clean (111) surface of copper, O atom (in H3OSi; bonded to H and Si) of reacted SiH3(OH) (split into H3OSi (on Cu) and H (on Cu)), coverage 1.14 per nm²
functional: RPBE ΔSCF on r2SCAN+rVV10 geometries
remark: its lab check passed, but had no case like this; other products may be lower
O 1s BE (vs. EF, one-point calibration to experiment): 531.41 eV

α-cristobalite SiO2(101) slab with single (Q3) silanols at a coverage of 4.9 nm⁻², O atom (in CHFeO2; bonded to C and Fe; accepting an H bond from O; one of 2 alike) of the adsorbed product of the step O-Fe(C5H5)* + HCOOH → O-Fe(O2CH)* + CpH (earlier: FeCp2 binds at O-H and loses Cp as CpH), coverage 0.61 per nm²
functional: r2SCAN ΔSCF on r2SCAN+rVV10 geometries
remark: its lab check passed, but had no case like this; the product may have lower forms; less sure, as electrons probably drifted into a level that the hole pulls down
O 1s BE (vs. E_vac of the adsorbate-free surface, one-point calibration to experiment): 538.02 eV
O 1s core-level shift with respect to the substrate line: 0.05 eV
ΔBE_final(O 1s) vs. substrate peak: -0.03 eV

H/Si(100)-(2×1) (1 ML, one H per dimer atom), O atom (bonded to Mo, and to Si of the surface) of intact adsorbed MoOCl4, coverage 0.85 per nm²
functional: HSE06 ΔSCF on r2SCAN+rVV10 geometries
remark: its lab check passed, but had no case like this; partly dissociated, with a bond stretched by over 18%; at best metastable, as a reacted form is lower; a bond of the surface opens
O 1s BE (vs. E_vac of the adsorbate-free surface, one-point calibration to experiment): 535.62 eV

Ge(100)-2×1 surface saturated with H–Ge–Ge–OH dimers, all oriented the same way within a row, surface O atom (bonded to H and Ge, and to Zr of the adsorbate; 0.1 Å above the adsorbate-free surface's top heavy atom) beside reacted ZrCl4 (split into Cl3HOZr (with OH from the slab, on O) and Cl (on Ge)), coverage 0.78 per nm²
functional: PBEsol ΔSCF on r2SCAN+rVV10 geometries
remark: its lab check passed, but had no case like this; other products may be lower
O 1s BE (vs. E_vac of the adsorbate-free surface, one-point calibration to experiment): 536.93 eV

W(001)/orthorhombic Hf0.5Zr0.5O2/W(001) stack with 6.0 extra O atoms per nm², O atom (bonded to 1 Si at 1.70 Å, 2 Hf at 2.19 to 2.28 Å and 1 Zr at 2.33 Å; bonded to the added Si; 4.4 Å into the orthorhombic Hf0.5Zr0.5O2 from the electrode's outer plane that the polarization points towards) at Si on Zr's site (3.5 Å into the orthorhombic Hf0.5Zr0.5O2 from the electrode's outer plane that the polarization points towards) in a stack
functional: r2SCAN ΔSCF
remark: atoms' shifts narrowly missed their lab check; one small model of the interface; the stack has a lower, rebuilt form; atoms move off their sites; the oxide's binding energies are probably too high
Fermi-level-referenced O 1s binding energy (calibrated with one measured line): 532.51 eV

hydroxylated α-Al2O3(0001), with 5.1 terminal OH and 5.1 bridging OH per nm², surface O atom (bonded to 3 Al; 2.4 Å below the adsorbate-free surface's top heavy atom) beside reacted HCl (split into Cl (with no bond to the surface) and H (on O)), coverage 0.73 per nm²
functional: r2SCAN ΔSCF on r2SCAN+rVV10 geometries
remark: its lab check passed, but had no case like this; other products may be lower
O 1s BE (vs. E_vac of the adsorbate-free surface, one-point calibration to experiment): 536.18 eV
O 1s core-level shift with respect to the substrate line: -0.35 eV
initial-state component of the O 1s binding energy shift with respect to the substrate line: -0.67 eV
ΔBE_final(O 1s) vs. substrate peak: 0.32 eV

surface-hydroxylated m-ZrO2(001) (7.5 OH_br/nm²), surface O atom (bonded to 2 Zr, and to Al of the adsorbate; 0.6 Å below the adsorbate-free surface's top heavy atom) beside the adsorbed product of the step O-H* + AlCl3 → O-AlCl2* + HCl, coverage 0.93 per nm²
functional: PBEsol ΔSCF on r2SCAN+rVV10 geometries
remark: its lab check passed, but had no case like this; the product may have lower forms
O 1s BE (vs. E_vac of the adsorbate-free surface, one-point calibration to experiment): 535.16 eV
O 1s core-level shift with respect to the substrate line: 0.02 eV

OH-terminated amorphous HfO2 (6.7 OH nm⁻²), surface O atom (bonded to 2 Hf, and to Hf of the adsorbate; 2.0 Å below the adsorbate-free surface's top heavy atom) beside the adsorbed product of the step O-H* + O-HfCl3* → (O)2HfCl2* + HCl (earlier: HfCl4 binds at O-H and loses Cl as HCl), coverage 0.84 per nm²
functional: PBEsol ΔSCF on r2SCAN+rVV10 geometries
remark: its lab check passed, but had no case like this; one small patch, and a learned potential made the glass; the product may have lower forms
O 1s BE (vs. E_vac of the adsorbate-free surface, one-point calibration to experiment): 534.61 eV
O 1s core-level shift with respect to the substrate line: 0.10 eV

amorphous InGaZnO4 with 6.9 OH per nm², surface O atom (bonded to H and In, and to Hf of the adsorbate; 0.2 Å above the adsorbate-free surface's top heavy atom) beside the adsorbed product of the step O-HfCl3* + H2O → O-HfCl2(OH)* + HCl (earlier: HfCl4 binds at O-H and loses Cl as HCl), coverage 0.86 per nm²
functional: PBEsol ΔSCF on r2SCAN+rVV10 geometries
remark: its lab check passed, but had no case like this; one small patch, and a learned potential made the glass; the surface is metastable, as it has a lower form; the product may have lower forms
O 1s BE (vs. E_vac of the adsorbate-free surface, one-point calibration to experiment): 536.44 eV
O 1s core-level shift with respect to the substrate line: 1.80 eV

hydroxylated anatase TiO2(001) slab with 4.7 terminally bound OH per nm² of surface, surface O atom (bonded to H and 2 Ti; 0.8 Å below the adsorbate-free surface's top heavy atom) beside intact adsorbed EtCOOH, coverage 0.78 per nm²
functional: HSE06 ΔSCF on r2SCAN+rVV10 geometries
remark: the real surface's full reconstruction is left out
O 1s BE (vs. E_vac of the adsorbate-free surface, one-point calibration to experiment): 536.95 eV
O 1s core-level shift with respect to the substrate line: 1.19 eV

monoclinic ZrO2(010) between TiN(001) electrodes with 5.5 more O per nm², O atom (bonded to 2 Ti at 1.94 to 2.07 Å and 1 Zr at 2.01 Å; 2.7 Å from the defect's centre; 1.7 Å into the monoclinic ZrO2(010) from the electrode's outer plane) at F on O's site (2.0 Å into the monoclinic ZrO2(010) from the electrode's outer plane) in a stack
functional: PBEsol ΔSCF on r2SCAN geometries
remark: atoms' shifts narrowly missed their lab check; one small model of the interface; the oxide's binding energies are probably too high
Fermi-level-referenced O 1s binding energy (calibrated with one measured line): 529.97 eV

hydroxylated β-Ga2O3(010) (5.8 terminal OH/nm², 5.8 bridging OH/nm²), surface O atom (bonded to H and Ga, and to Si of the adsorbate; donating an H bond to Cl; 0.2 Å below the adsorbate-free surface's top heavy atom) beside reacted SiMe3Cl (split into C3H9Si (on O) and Cl (on Ga)), coverage 0.73 per nm²
functional: PBEsol ΔSCF on r2SCAN+rVV10 geometries
remark: its lab check passed, but had no case like this; other products may be lower
O 1s BE (vs. E_vac of the adsorbate-free surface, one-point calibration to experiment): 538.07 eV
O 1s core-level shift with respect to the substrate line: 2.29 eV